First-principles data

According to PBEsol+D3(BJ), AlSe (C2/m) has a directionally averaged hole effective mass (harmonic mean) of 0.444 m₀.
According to TASK, Y$_2$O$_2$Se (I4/mmm) has a directionally averaged hole effective mass (harmonic mean) of 0.597 m₀.
At the PBE level, ZnPbO$_2$ (P4mm) (remark: doubtful) shows a directionally averaged hole effective mass (harmonic mean) of 0.841 m₀.
At the PBEsol level, WHfN$_2$O$_2$ (Pc) (remark: doubtful) shows a directionally averaged hole effective mass (harmonic mean) of 1.302 m₀.
At the RPBE level, AlB$_2$N$_3$ (I$\bar{4}$m2) (remark: doubtful) shows a directionally averaged hole effective mass (harmonic mean) of 0.806 m₀.
According to PBE, NbTaAl$_2$O$_8$ (Cm) (remark: doubtful) has a directionally averaged hole effective mass (harmonic mean) of 1.372 m₀.
At the r²SCAN+D3(BJ) level, a free-standing 2D crystal of Hf$_3$S$_5$Se (R3) (3-layer) shows a directionally averaged hole effective mass (harmonic mean) of 0.273 m₀.
At the PBE level, Ca4SnPbO8 (P2/m) (remark: doubtful) shows a directionally averaged hole effective mass (harmonic mean) of 2.483 m₀.
At the LAK level, Sr$_4$SeS$_3$ (Pm$\bar{3}$m) shows a directionally averaged hole effective mass (harmonic mean) of 0.574 m₀ and a ΔH$_{mix}$ relative to SrSe (Fm$\bar{3}$m) and SrS (Fm$\bar{3}$m) of 12.38 meV atom⁻¹.
According to rVV10, a free-standing 2D crystal of CdI2-type HfS$_2$ (number of layers: 1) has a directionally averaged hole effective mass (harmonic mean) of 0.262 m₀.
At the PW91 level, HfZrGeSiO8 (I-4) (remark: doubtful) shows a directionally averaged hole effective mass (harmonic mean) of 1.566 m₀.
At the PBEsol level, CsGeCl$_3$ (P2$_1$/m) shows a directionally averaged hole effective mass (harmonic mean) of 2.388 m₀.
According to PBEsol, NbTa$_3$Li$_4$O$_{12}$ (R3) has a directionally averaged hole effective mass (harmonic mean) of 3.823 m₀ and a ΔH$_{mix}$ relative to LiNbO$_3$ (R3c) and LiTaO$_3$ (R3c) of 1.197 meV atom⁻¹.
According to PBEsol, HgZn2Te3 (P3m1) (remark: doubtful: the gap is so narrow that the bands may be inverted) has a directionally averaged hole effective mass (harmonic mean) of 0.068 m₀.
According to PBE, In$_2$GaScO$_6$ (R3) (remark: doubtful) has a directionally averaged hole effective mass (harmonic mean) of 2.961 m₀.
According to r2SCAN, GaInAlSb$_3$ (P1) has a directionally averaged hole effective mass (harmonic mean) of 0.124 m₀ and a ΔH$_{mix}$ relative to In$_2$GaSb$_3$ (Cc) and Al$_2$GaSb$_3$ (Cc) of 1.801 meV atom⁻¹.